Calculated properties

Calculations on SnLi$_{2}$Se$_{3}$ (Cc) with r2SCAN with independent particles and HSE06's gap, where absorption reaches 1 per μm yield an E(α = 1 μm⁻¹) of 2.42 eV.

With r2SCAN with independent particles and HSE06's gap, where absorption reaches 1 per μm, we obtain for Ga2Se5 (C2/m) (remark: by direct transitions alone, 0.49 eV above the indirect gap) an E(α = 1 μm⁻¹) of 2.24 eV.

With r2SCAN+D4 with independent particles and HSE06's gap, where absorption reaches 1 per μm, we obtain for YSb$_{3}$Te$_{6}$ (P2$_{1}$/m) (remark: by direct transitions alone, 0.22 eV above the indirect gap) an E(α = 1 μm⁻¹) of 0.92 eV.

With r2SCAN+rVV10 with independent particles and HSE06's gap, where absorption reaches 1 per μm, we obtain for CuGeAsS (Pca2$_{1}$) (remark: by direct transitions alone, 0.31 eV above the indirect gap) an E(α = 1 μm⁻¹) of 1.31 eV.

With r2SCAN with independent particles and r2SCANh's gap, where absorption reaches 1 per μm, we obtain for Rb$_{2}$Ti$_{4}$O$_{9}$ (rubidium tetratitanate) (C2/m) (gap: own, wavelength: 589, thickness: 500) (remark: by direct transitions alone, 0.08 eV above the indirect gap) an E(α = 1 μm⁻¹) of 4.59 eV.

With r2SCAN with independent particles and HSE06's gap, where absorption reaches 1 per μm, we obtain for ordered BeTe$_{0.6}$Se$_{0.4}$ (I-4m2) (remark: 1.29 eV above the gap) an E(α = 1 μm⁻¹) of 3.93 eV.

Calculations on tetradymite-type Sb$_{2}$Te$_{2}$Se with r2SCAN+D4 with independent particles and HSE06's gap, where absorption reaches 1 per μm (remark: 0.36 eV above the gap) yield an E(α = 1 μm⁻¹) of 0.75 eV.

With r2SCAN with independent particles and HSE06's gap, where absorption reaches 1 per μm, we obtain for InRbTe$_{2}$ (I4/mcm) (remark: by direct transitions alone, 0.84 eV above the indirect gap) an E(α = 1 μm⁻¹) of 2.67 eV.

Calculations on Zn$_{3}$(AsO$_{4}$)$_{2}$ (zinc arsenate) (P2$_{1}$/c) (gap: HSE06, wavelength: 589, thickness: 500) with r2SCAN with independent particles and HSE06's gap, where absorption reaches 1 per μm (remark: by direct transitions alone, 0.72 eV above the indirect gap) yield an E(α = 1 μm⁻¹) of 5.14 eV.

Calculations on ordered Cd$_{0.25}$Zn$_{0.75}$Se (P-43m) with r2SCAN with independent particles and HSE06's gap, where absorption reaches 1 per μm yield an E(α = 1 μm⁻¹) of 2.07 eV.

Calculations on Zn$_{2}$Na$_{2}$Se$_{3}$ (C2/c) with r2SCAN with independent particles and HSE06's gap, where absorption reaches 1 per μm yield an E(α = 1 μm⁻¹) of 2.67 eV.

With r2SCAN with independent particles and HSE06's gap, where absorption reaches 1 per μm, we obtain for YTa$_{7}$O$_{19}$ (yttrium heptatantalate) (P-6c2) an E(α = 1 μm⁻¹) of 4.95 eV.